DFT results

Q: What does DFT (r2SCAN) give for Zn5Pd in P2/m?
A: The average DOS within approximately ±0.4 eV of the Fermi level is 0.232 states/eV per atom.